Calculated properties

borophosphosilicate glass (BPSG) with 3 B and 2 P atoms per 14 Si atoms (Si28B6P4O75 cell), reaction P-O + H2O → P-OH + H-O of one molecule with one P-O bond, at one 1.57 Å bond picked as typical, with the attacked P bonded to 4 O, and the leaving O to 1 P and 1 Si at an angle of 127° to the bond, before the molecule comes; r2SCAN+rVV10 (remark: the glass is a bond-switching model); QTAIM charge of the attacked P center: 3.77 e; Bader effective charge of the departing O atom: -1.60 e
Si32P4O74 model of phosphosilicate glass with one phosphorus atom per eight silicon atoms, reaction P=O + H2O → P(OH)-OH of one molecule with one P=O bond, at one 1.45 Å bond picked as typical, with the attacked P bonded to O at 1.45, O at 1.57, O at 1.57 and O at 1.58 Å, and the double bond's O to 1 P, with the molecule beside it, before it reacts; r2SCAN+rVV10 (remark: the glass is a bond-switching model); QTAIM charge of the attacked P center: 3.77 e; Bader atomic charge of O in the double bond: -1.48 e; QTAIM charge of the molecule's O atom: -1.28 e; net atomic charge of the transferred H from Bader analysis: 0.64 e